{"compound": "half-Heusler AlLiGe", "system": "free carriers (electrons)", "method": "r²SCAN + spin-orbit coupling", "remark": "The undoped crystal's own electrons and holes change the coefficient by 10 μV/K or more up to 10¹⁸ per cm³ at 300 K, up to 10¹⁹ at 600 K and up to 10²⁰ at 900 K, and the second set's often at heavier doping and lower temperature too. Those values, of which some even have their sign reversed, hang on the gap, and on giving electrons and holes the same relaxation time. r2SCAN usually makes a gap too narrow. HSE06 gives these bands a gap of 0.35 eV", "maximum PF/τ at 300 K [×10¹⁰ W/(m K² s)]": 7.7, "maximum PF/τ at 600 K [×10¹⁰ W/(m K² s)]": 21, "maximum PF/τ at 900 K [×10¹⁰ W/(m K² s)]": 37}
{"compound": "GdInO3", "space_group": "P63cm", "method": "r2SCAN", "F_vib(50 K) [meV atom⁻¹]": 57, "F_vib(100 K) [meV atom⁻¹]": 55, "F_vib(200 K) [meV atom⁻¹]": 44, "F_vib(298 K) [meV atom⁻¹]": 25, "F_vib(600 K) [meV atom⁻¹]": -72, "F_vib(1000 K) [meV atom⁻¹]": -256}
{"compound": "CaVF5", "space_group": "C2/c", "method": "r²SCAN+U and HSE06", "frequency of the highest polar LO mode [cm⁻¹]": 706}
{"compound": "Al₅Si", "space_group": "Cmmm", "method": "r2SCAN", "median phonon energy weighted by contribution to the resistivity at 77 K [meV]": 18}
{"compound": "fergusonite NbDyO₄", "system": "T/K = 300", "method": "r2SCAN", "50% thermal conductivity accumulation frequency [cm⁻¹]": 68, "90% thermal conductivity accumulation frequency [cm⁻¹]": 290}
{"compound": "Ca₂SrF₆", "space_group": "I4/mmm", "method": "r2SCAN", "high-frequency dielectric constant ε∞": 2.18, "lattice contribution to the permittivity ε_latt": 5.05, "RI": 1.48, "linear birefringence": 0.002, "reflectance R (hν < Eg)": 0.037, "clamped-ion polarisability [Å³ per formula unit]": 8.70}
{"compound": "Be₂La₂GeO₇", "space_group": "P-42₁m", "method": "r2SCAN", "frequency of the highest polar LO mode [cm⁻¹]": 992}
{"compound": "V₂MgO₄", "space_group": "I4₁/a", "system": "XPS O 1s signal, reference: IrO2, in space group 136", "method": "r2SCAN", "VBM-referenced binding energy (BE) [eV]": 530.27, "core-level binding energy shift [eV]": 0.27, "initial-state contribution to the core-level shift [eV]": -1.02, "final-state screening contribution to the chemical shift [eV]": 1.29}
{"compound": "SrRb₂P₂O₆", "space_group": "C2/m", "system": "T/K = 300", "method": "r2SCAN", "frequency ω at which the normalized cumulative κL of 100 nm grains reaches 50% [cm⁻¹]": 77, "frequency ω at which the normalized cumulative κL of 100 nm grains reaches 90% [cm⁻¹]": 517}
{"compound": "HgGeS", "space_group": "Pmmn", "method": "HSE06 + spin-orbit coupling", "intrinsic c-axis conductivity normalised by the relaxation time τ at 300 K [×10¹⁸ per Ω m s]": 25, "intrinsic c-axis conductivity normalised by the relaxation time τ at 600 K [×10¹⁸ per Ω m s]": 27, "intrinsic c-axis conductivity normalised by the relaxation time τ at 900 K [×10¹⁸ per Ω m s]": 30}
{"compound": "ordered ZnSnSb₀.₅As₁.₅", "space_group": "C2", "system": "free carriers (electrons)", "method": "r²SCAN + spin-orbit coupling", "remark": "The undoped crystal's own electrons and holes change the coefficient by 10 μV/K or more up to 10¹⁸ per cm³ at 600 K and up to 10¹⁹ at 900 K, and the second set's often at heavier doping and lower temperature too. Those values hang on the gap, and on giving electrons and holes the same relaxation time. r2SCAN usually makes a gap too narrow. HSE06 gives these bands a gap of 0.46 eV", "maximum power factor per unit relaxation time (PF/τ) for Seebeck magnitudes ≥ 100 μV/K at 300 K [×10¹⁰ W/(m K² s)]": 0.46}
{"compound": "Mg3MoO6", "space_group": "R3", "method": "r2SCAN", "remark": "without LO-TO splitting", "maximum zone-center phonon frequency (no LO-TO splitting) [cm⁻¹]": 791}